Computed values

Formula & Method & Shortest Ta–N bond length between adsorbate and surface [Å] & Shortest adsorbate-surface Ta-Ta bond length [Å] & Shortest C–Ta bond length between adsorbate and surface [Å] & Shortest H–Ta bond length between adsorbate and surface [Å] & Shortest N–Ta bond length between adsorbate and surface [Å] & Longest C-C bond length in the adsorbate [Å] \\
\hline
Ta((CH3)3CN)(N(CH3)2)3(NH3) adsorbed on N-terminated ε-TaN(10-11) & rev-vdW-DF2 & 2.11 & 3.31 & 2.64 & 2.24 & 2.26 & 1.55 \\